Computed values

Compound, Case, Functional, Remark, "Standard Gibbs energy change (ΔG°, 25 °C) [kJ mol⁻¹]"
"the aqueous conversion of [Zn(C2H3O2)(H2O)5]⁺ (octahedral, singlet, ligand bound by 1 carboxyl O) to [Zn(C2H3O2)(H2O)3]⁺ (trigonal bipyramidal, singlet, ligand bound by 2 carboxyl O)", "balanced by liquid water; ligand, in any protonation state: acetate", PBE0-D3(BJ)/SMD//B3LYP-D4 with no outer waters, not checked against measurements, 6.3
"the aqueous conversion of [Nb(SO4)(OH)3(H2O)2] (distorted octahedral, singlet, ligand bound by 1 sulfuryl O) to [NbO(SO4)(OH)(H2O)3] (octahedral, singlet, ligand bound by 1 sulfuryl O)", "balanced by liquid water; ligand, in any protonation state: sulfate", ωB97M-V/SMD//B3LYP-D4 with no outer waters, not checked against measurements, 3.4
"the aqueous conversion of [Cd(C2H3N3)(H2O)5]²⁺ (octahedral, singlet, ligand bound by 1 ring N, protonated at ring N) to [Cd(C2H3N3)(H2O)4]²⁺ (trigonal bipyramidal, singlet, ligand bound by 1 ring N, protonated at ring N)", "balanced by liquid water; ligand, in any protonation state: 1,2,4-triazole", ωB97M-V/SMD//B3LYP-D4 with no outer waters, not checked against measurements, 6.1
"the aqueous conversion of [Cu(N2H4)(H2O)2]⁺ (T-shaped, singlet, ligand bound by 1 amine N) to [Cu(N2H4)(H2O)]⁺ (linear, singlet, ligand bound by 1 amine N)", "balanced by liquid water; ligand, in any protonation state: hydrazine", LC-ωPBE-D3(BJ)/SMD//B3LYP-D4 with no outer waters, not checked against measurements, -8.5
"aqueous conversion of [Ce(C5H7O2)(OH)(H2O)5]⁺ (dodecahedral, doublet, ligand bound by 2 carbonyl O) to [Ce(C5H7O2)(OH)(H2O)4]⁺ (pentagonal bipyramidal, doublet, ligand bound by 2 carbonyl O)", "balanced by liquid water; ligand, in any protonation state: acetylacetonate", r2SCAN-D4/SMD//B3LYP-D4 with no outer waters, "not checked against measurements; Ce's f orbital was held fixed, which can move it by several kJ/mol", 0.8
"aqueous conversion of [Ag(NH2OH)2(H2O)]⁺ (T-shaped, singlet, ligand bound by 2 amine N, protonated at O on N ×2) to [Ag(NH2OH)2]⁺ (linear, singlet, ligand bound by 2 amine N, protonated at O on N ×2)", "balanced by liquid water; ligand, in any protonation state: hydroxylamine", ωB97M-V/SMD//B3LYP-D4 with no outer waters, not checked against measurements, -1.8
"aqueous conversion of [Pb(NO3)(OH)(H2O)2] (roughly square pyramidal, singlet, ligand bound by 2 O) to [Pb(NO3)(OH)(H2O)] (seesaw, singlet, ligand bound by 2 O)", "balanced by liquid water; ligand, in any protonation state: nitrate", LC-ωPBE-D3(BJ)/SMD//B3LYP-D4 with no outer waters, not checked against measurements, -8.7
"aqueous conversion of [In(C5H10NO2S)(H2O)4]²⁺ (pentagonal bipyramidal, singlet, ligand bound by 1 amine N, 1 carboxyl O and 1 thioether S) to [In(C5H11NO2S)(OH)(H2O)4]²⁺ (octahedral, singlet, ligand bound by 1 carboxyl O, protonated at amine N)", "balanced by liquid water; ligand, in any protonation state: L-methioninate", ωB97M-V/SMD//B3LYP-D4 with no outer waters, not checked against measurements, 8.3
"aqueous conversion of [Ta(C2H4NO2)(OH)4] (distorted octahedral, singlet, ligand bound by 1 O on N and 1 carbonyl O, protonated at amide N) to [Ta(C2H4NO2)(OH)4(H2O)] (pentagonal bipyramidal, singlet, ligand bound by 1 O on N and 1 carbonyl O, protonated at amide N)", "balanced by liquid water; ligand, in any protonation state: acetohydroxamate", r2SCAN-D4/SMD//B3LYP-D4 with no outer waters, not checked against measurements, 21.1
"aqueous conversion of [TiF4(H2O)2]⁻ (octahedral, doublet) to [TiF4(H2O)]⁻ (trigonal bipyramidal, doublet)", balanced by liquid water, LC-ωPBE-D3(BJ)/SMD//B3LYP-D4 with no outer waters, not checked against measurements, 7.5
"aqueous conversion of [VO2(C3H4O4)(H2O)3]⁺ (octahedral, singlet, ligand bound by 1 carboxyl O, protonated at carboxyl O ×2) to [VO(C3H4O4)(OH)2(H2O)2]⁺ (octahedral, singlet, ligand bound by 1 carboxyl O, protonated at carboxyl O ×2)", "balanced by liquid water; ligand, in any protonation state: malonate", ωB97M-V/SMD//B3LYP-D4 with 12 explicit outer waters and a learned potential's vibrations, not checked against measurements; unsure by about 10 kJ/mol, 16.0
"aqueous conversion of [Cu(C5HF6O2)(H2O)2] (distorted tetrahedral, singlet, ligand bound by 2 carbonyl O) to [Cu(C5HF6O2)(H2O)] (T-shaped, singlet, ligand bound by 2 carbonyl O)", "balanced by liquid water; ligand, in any protonation state: hexafluoroacetylacetonate", LC-ωPBE-D3(BJ)/SMD//B3LYP-D4 with no outer waters, not checked against measurements, -9.9
"the aqueous conversion of [Pb(OH)(H2O)4]⁺ (square pyramidal, singlet) to [Pb(OH)(H2O)5]⁺ (pentagonal pyramidal, singlet)", balanced by liquid water, ωB97M-V/SMD//B3LYP-D4 with 12 explicit outer waters and a learned potential's vibrations, not checked against measurements; unsure by about 10 kJ/mol, 5.0
"the aqueous conversion of [Cu(C5H7NO4)(H2O)3] (square pyramidal, doublet, ligand bound by 1 amine N and 1 carboxyl O) to [Cu(C5H7NO4)(H2O)] (square planar, doublet, ligand bound by 1 amine N and 2 carboxyl O)", "balanced by liquid water; ligand, in any protonation state: L-glutamate", ωB97M-V/SMD//B3LYP-D4 with no outer waters, not checked against measurements, 2.8
"the aqueous conversion of [Zn(C6H4O2)(H2O)4] (octahedral, singlet, ligand bound by 2 phenolic O) to [Zn(C6H5O2)(OH)(H2O)2] (trigonal bipyramidal, singlet, ligand bound by 1 phenolic O and 1 phenolic OH, protonated at coordinated phenolic O)", "balanced by liquid water; ligand, in any protonation state: catecholate", PBE0-D3(BJ)/SMD//B3LYP-D4 with no outer waters, not checked against measurements, 3.2
"[Mg(OH)(H2O)5]⁺(aq) → [Mg(OH)(H2O)4]⁺(aq) step (octahedral → TBP, both in the singlet state)", balanced by liquid water, LC-ωPBE-D3(BJ)/SMD//B3LYP-D4 with no outer waters, not checked against measurements, 6.6